First-principles data

* a free-standing (001) film of 6 cation layers cut from antipolar orthorhombic (Pbca) ZrO2, indexed on a 10.1 × 5.3 × 5.1 Å cell, bare, doped with 1 Al for Zr and 1 interstitial H per 53 Å² cell, dopants in the middle layers: one-shot HSE06 on r²SCAN+rVV10 orbitals and geometries (remark: not checked against measurements; includes a lasting rearrangement of the host; includes a rearrangement of a face) solution energy E_sol of Al from corundum and H2O, with release of monoclinic ZrO2 0.860 eV per Al